| Compound | Space group | Case | expt. | Method | Result |
|---|---|---|---|---|---|
| LaSbOTe2 | P4/nmm | - | - | r2SCAN+rVV10 | ε_2^inter(3 eV) 7.5; ε_2^inter(5 eV) 6.0 |
| LaMgPd₂Ge₂ | P3̄m1 | - | - | r2SCAN | unscreened plasma frequency 5.05 eV; v_F,rms 6.21 ×10⁵ m/s; λ × ρ_0 12.3 ×10⁻¹⁶ Ω m²; ω_p,min 4.13 eV; maximum plasma frequency 5.45 eV; resistivity scaling figure of merit ρλ for the best axis 10.7 ×10⁻¹⁶ Ω m² |
| weberite-type Gd₃NbO₇ | C222₁ | - | - | r2SCAN | mean atoms-in-molecules (AIM) basin volume for Gd 14.6 Å3; mean atoms-in-molecules (AIM) basin volume for Nb 8.9 Å3; mean atoms-in-molecules (AIM) basin volume for O 14.2 Å3 |
| HfNi₆Ga₆ | Immm | - | - | r2SCAN | average volume per atom 13.0 Å³ per atom |
| Cs₂NiH₄ | I4/mmm | - | - | r2SCAN | electron DOS effective mass 0.91 m₀; effective density of states at the conduction band edge at room temperature 2.2e+19 cm⁻³; CB1–CB2 separation 1.15 eV; effective mass of holes 12 m₀; m_dh* 16 m₀; effective density of states at the valence band edge at room temperature 1.6e+21 cm⁻³ |
| NiIr₄Ga₅ | P4/mmm | - | - | r2SCAN | main component V_zz of the EFG tensor at Ni -2.55 ×10²¹ V/m²; EFG asymmetry parameter η at the Ni site 0.00; abs(C_Q) for Ni 10.0 MHz; highest NQR transition frequency for Ni 5.00 MHz |
| NbPd₉Sb₂ | P4/mmm | - | - | r2SCAN | E_form -0.38 eV per atom |
| zinc-blende mercury selenide | F4̄3m | - | - | r2SCAN+rVV10 | real dielectric function ε_1(633 nm) 10; imaginary part of the dielectric function at 633 nm 5.9 |
| Ta₅GaGe₂ | I4/mcm | - | - | r2SCAN | density of states at the Fermi level 0.17 per eV per atom |
| CsCrSnSe₄ | Pm | - | - | r2SCAN+rVV10 shifted to the HSE06 gap | long-wavelength limit of the optical refractive index n_∞ 2.65; high-frequency dielectric constant ε_∞ 7.04; n at 589 nm 2.96; birefringence Δn at long wavelengths 0.356; optical birefringence at 589 nm 0.426; direct optical absorption onset E_onset at 1 μm⁻¹ 1.56 eV |
| HfPt₅P | P4/mmm | - | - | r2SCAN | unscreened plasma frequency 3.31 eV; v_F,rms 4.34 ×10⁵ m/s; λ × ρ_0 22.6 ×10⁻¹⁶ Ω m²; ω_p,min 2.99 eV; maximum plasma frequency 3.46 eV; resistivity scaling figure of merit ρλ for the best axis 19.8 ×10⁻¹⁶ Ω m² |
| KAgPuCl₆ | P3̄1c | - | - | r2SCAN+U | 3p orbital population per K atom (occupied states) 6.0; band center ε_3p − E_VBM of occupied K states -12.24 eV; 4d orbital population per Ag atom (occupied states) 9.9; band center ε_4d − E_VBM of occupied Ag states -1.45 eV; 6d orbital population per Pu atom (occupied states) 2.2; 5f orbital population per Pu atom (occupied states) 4.8 |
| Fe₄Pd₁₅Cu | P4/mmm | - | - | r2SCAN | density of states at the Fermi level 0.63 per eV per atom |
| Sr₃Rh₂Sb₃ | Cmcm | 121Sb Mössbauer parameters | - | r2SCAN+rVV10 | site-averaged isomer shift δ_IS (rel. to InSb) 1.05 mm/s |
| Cu₂Au₅Al | Pbam | - | - | r2SCAN | E_form -0.15 eV per atom |
| Na4MnN3 | C2/c | - | - | r2SCAN | closest Mn–N contact distance 1.66 Å; closest Na–N contact distance 2.34 Å |
| La₇NiRh₄ | Cm | - | - | r2SCAN | density of states at the Fermi level 0.66 per eV per atom |
| Ti₆GeBi₂ | P6̄2m | - | - | r2SCAN | 6s orbital population per Bi atom (occupied states) 1.6; bismuth 6s band centre (filled states only, Fermi level at zero) -12.18 eV; 6p orbital population per Bi atom (occupied states) 3.8; bismuth 6p band centre (filled states only, Fermi level at zero) -3.89 eV |
| ScNiGe₃ | Cmmm | - | - | r2SCAN | closest Ni–Ge contact distance 2.23 Å; closest Sc–Ge contact distance 3.00 Å |
| scandium(III) telluride (Sc₂Te₃) | C2/c | - | - | r2SCAN+rVV10 | 3d orbital population per Sc atom (occupied states) 1.7; band center ε_3d − E_VBM of occupied Sc states -2.65 eV; 5s orbital population per Te atom (occupied states) 1.8; band center ε_5s − E_VBM of occupied Te states -11.08 eV; 5p orbital population per Te atom (occupied states) 4.6; band center ε_5p − E_VBM of occupied Te states -2.66 eV |
| C₈H₁₂N₆O₄ | P2₁/c | - | - | r2SCAN+rVV10 | average volume per atom 9.2 Å³ per atom |
| Ca₄ZnCoSi₄O₁₄ | P4̄ | - | - | r2SCAN+U shifted to the HSE06 gap | refractive index at 589 nm (E ⊥ c) 1.70; n (E ∥ c, λ = 589 nm) 1.71 |
| CePt₄P₂ | Pnma | - | - | r2SCAN | density of states at the Fermi level with spin-orbit coupling 0.54 per eV per atom |
| CoTiO3 | R-3 | - | longitudinal speed of sound = 7.37 km/s (ilmenite structure, polycrystal) | r2SCAN+U | B/G 2.52; speed of sound (longitudinal) 7.72 km/s; S-wave velocity V_S 3.93 km/s; v_m 4.41 km/s; θ_D 602 K; glass limit of κ_lat 1.8 W m⁻¹ K⁻¹ |